[r2SCAN+rVV10] PCl3 (phosphorus trichloride) (Pnma, no. 62): bulk-to-shear modulus ratio = 1.93, longitudinal wave speed c_L = 2.71 km/s, shear wave velocity = 1.50 km/s, average sound speed v_avg = 1.67 km/s, Debye temperature = 165 K, glass limit of κ_lat = 0.35 W m-1 K-1
[r²SCAN] MgGe(PO4)2 (C2/m, no. 12): bulk-to-shear modulus ratio = 1.28, longitudinal wave speed c_L = 7.36 km/s, shear wave velocity = 4.55 km/s, average sound speed v_avg = 5.02 km/s, Debye temperature = 683 K, glass limit of κ_lat = 1.9 W m-1 K-1
[r²SCAN] PtIn6Ge2O9 (Fm-3m): bulk-to-shear modulus ratio = 2.48, longitudinal wave speed c_L = 5.33 km/s, shear wave velocity = 2.73 km/s, average sound speed v_avg = 3.06 km/s, Debye temperature = 375 K, glass limit of κ_lat = 1.0 W m-1 K-1
[r²SCAN] SrGeN2 (C2/c, no. 15): bulk-to-shear modulus ratio = 1.70, longitudinal wave speed c_L = 6.32 km/s, shear wave velocity = 3.63 km/s, average sound speed v_avg = 4.03 km/s, Debye temperature = 497 K, glass limit of κ_lat = 1.3 W m-1 K-1
[r²SCAN] MgFeP (Pnma, no. 62) (remark: metallic, and in good metals electrons carry most of the heat): bulk-to-shear modulus ratio = 1.40, longitudinal wave speed c_L = 6.45 km/s, shear wave velocity = 3.90 km/s, average sound speed v_avg = 4.31 km/s, Debye temperature = 529 K, glass limit of κ_lat = 1.3 W m-1 K-1
[r²SCAN] Ca4RhAu3 (R-3m, no. 166) (remark: metallic, and in good metals electrons carry most of the heat): bulk-to-shear modulus ratio = 2.37, longitudinal wave speed c_L = 3.42 km/s, shear wave velocity = 1.78 km/s, average sound speed v_avg = 1.99 km/s, Debye temperature = 210 K, glass limit of κ_lat = 0.49 W m-1 K-1
[r²SCAN] Ti2AuN (R-3m, no. 166) (remark: metallic, and in good metals electrons carry most of the heat): bulk-to-shear modulus ratio = 1.90, longitudinal wave speed c_L = 5.83 km/s, shear wave velocity = 3.24 km/s, average sound speed v_avg = 3.61 km/s, Debye temperature = 453 K, glass limit of κ_lat = 1.2 W m-1 K-1
[r2SCAN+rVV10] TlErP2Se6 (P21): bulk-to-shear modulus ratio = 1.87, longitudinal wave speed c_L = 2.95 km/s, shear wave velocity = 1.65 km/s, average sound speed v_avg = 1.83 km/s, Debye temperature = 185 K, glass limit of κ_lat = 0.40 W m-1 K-1
[r2SCAN+rVV10] Zn2Sn2SbAs3 (C2, no. 5): bulk-to-shear modulus ratio = 1.83, longitudinal wave speed c_L = 4.31 km/s, shear wave velocity = 2.42 km/s, average sound speed v_avg = 2.70 km/s, Debye temperature = 269 K, glass limit of κ_lat = 0.57 W m-1 K-1
[r²SCAN] V5Sb (Cmmm, no. 65) (remark: metallic, and in good metals electrons carry most of the heat): bulk-to-shear modulus ratio = 1.97, longitudinal wave speed c_L = 5.89 km/s, shear wave velocity = 3.24 km/s, average sound speed v_avg = 3.62 km/s, Debye temperature = 441 K, glass limit of κ_lat = 1.2 W m-1 K-1
[r²SCAN] AuGeAs (C2, no. 5): bulk-to-shear modulus ratio = 1.96, longitudinal wave speed c_L = 3.82 km/s, shear wave velocity = 2.10 km/s, average sound speed v_avg = 2.34 km/s, Debye temperature = 250 K, glass limit of κ_lat = 0.57 W m-1 K-1
[r2SCAN+rVV10] LaZrSe3 (Cmcm, no. 63) (remark: metallic, and in good metals electrons carry most of the heat): bulk-to-shear modulus ratio = 2.10, longitudinal wave speed c_L = 4.60 km/s, shear wave velocity = 2.48 km/s, average sound speed v_avg = 2.77 km/s, Debye temperature = 282 K, glass limit of κ_lat = 0.62 W m-1 K-1
[r2SCAN+rVV10] CuSO4 (P21/m): bulk-to-shear modulus ratio = 1.49, longitudinal wave speed c_L = 3.83 km/s, shear wave velocity = 2.28 km/s, average sound speed v_avg = 2.52 km/s, Debye temperature = 326 K, glass limit of κ_lat = 0.88 W m-1 K-1
[r2SCAN+rVV10] Ag2GaSbTe4 (Fmm2, no. 42): bulk-to-shear modulus ratio = 2.97, longitudinal wave speed c_L = 2.91 km/s, shear wave velocity = 1.40 km/s, average sound speed v_avg = 1.58 km/s, Debye temperature = 149 K, glass limit of κ_lat = 0.32 W m-1 K-1
[r²SCAN] BaCo2N2 (I4/mcm, no. 140): bulk-to-shear modulus ratio = 2.93, longitudinal wave speed c_L = 4.74 km/s, shear wave velocity = 2.30 km/s, average sound speed v_avg = 2.58 km/s, Debye temperature = 302 K, glass limit of κ_lat = 0.80 W m-1 K-1
[r²SCAN] PdTeO4 (P21/c, no. 14): bulk-to-shear modulus ratio = 2.28, longitudinal wave speed c_L = 6.15 km/s, shear wave velocity = 3.24 km/s, average sound speed v_avg = 3.62 km/s, Debye temperature = 469 K, glass limit of κ_lat = 1.3 W m-1 K-1
[r²SCAN] Mg2AgAu4Al (R-3m, no. 166) (remark: metallic, and in good metals electrons carry most of the heat): bulk-to-shear modulus ratio = 4.19, longitudinal wave speed c_L = 3.50 km/s, shear wave velocity = 1.49 km/s, average sound speed v_avg = 1.68 km/s, Debye temperature = 195 K, glass limit of κ_lat = 0.54 W m-1 K-1
[r²SCAN] Sc2Rh3Zn2 (C2/m) (remark: metallic, and in good metals electrons carry most of the heat): bulk-to-shear modulus ratio = 2.58, longitudinal wave speed c_L = 4.91 km/s, shear wave velocity = 2.48 km/s, average sound speed v_avg = 2.78 km/s, Debye temperature = 331 K, glass limit of κ_lat = 0.88 W m-1 K-1
[r²SCAN] Mo5CrGa2 (P-4m2) (remark: metallic, and in good metals electrons carry most of the heat): bulk-to-shear modulus ratio = 1.79, longitudinal wave speed c_L = 6.32 km/s, shear wave velocity = 3.57 km/s, average sound speed v_avg = 3.98 km/s, Debye temperature = 483 K, glass limit of κ_lat = 1.2 W m-1 K-1
[r²SCAN] NbFeIr2 (P4/mmm) (remark: metallic, and in good metals electrons carry most of the heat): bulk-to-shear modulus ratio = 2.00, longitudinal wave speed c_L = 5.38 km/s, shear wave velocity = 2.95 km/s, average sound speed v_avg = 3.29 km/s, Debye temperature = 402 K, glass limit of κ_lat = 1.1 W m-1 K-1
[r²SCAN] Ba2CuWO6 (C2/m, no. 12): bulk-to-shear modulus ratio = 2.41, longitudinal wave speed c_L = 4.79 km/s, shear wave velocity = 2.47 km/s, average sound speed v_avg = 2.77 km/s, Debye temperature = 343 K, glass limit of κ_lat = 0.94 W m-1 K-1
[r2SCAN+rVV10] Au2BiSb2 (R-3m, no. 166) (remark: metallic, and in good metals electrons carry most of the heat): bulk-to-shear modulus ratio = 10.4, longitudinal wave speed c_L = 2.86 km/s, shear wave velocity = 0.83 km/s, average sound speed v_avg = 0.95 km/s, Debye temperature = 94 K, glass limit of κ_lat = 0.28 W m-1 K-1
[r²SCAN] Ti5FeRu4 (P4/mmm, no. 123) (remark: metallic, and in good metals electrons carry most of the heat): bulk-to-shear modulus ratio = 1.91, longitudinal wave speed c_L = 6.62 km/s, shear wave velocity = 3.68 km/s, average sound speed v_avg = 4.09 km/s, Debye temperature = 504 K, glass limit of κ_lat = 1.3 W m-1 K-1
[r²SCAN] Sr2Ca2Ni3C5 (C2/m, no. 12) (remark: metallic, and in good metals electrons carry most of the heat): bulk-to-shear modulus ratio = 2.46, longitudinal wave speed c_L = 5.49 km/s, shear wave velocity = 2.82 km/s, average sound speed v_avg = 3.15 km/s, Debye temperature = 369 K, glass limit of κ_lat = 0.95 W m-1 K-1